| Crystal | Case | Theory | Distance between Ba and S [Å] |
|---|---|---|---|
| gaseous BaS | name: barium monosulfide | ωB97X-D3(BJ) | 2.465 |
| gaseous BaS⁺ | doublet, cation of: barium monosulfide | ωB97X-D3(BJ) | 2.655 |